formula & symmetry & method & hole effective mass m$_h$* harmonically averaged over directions [m_0] \\
\hline
Br$_5$CaIRb$_2$Sn & Pmmm, no. 47 & GGA-PBEsol & 0.137 \\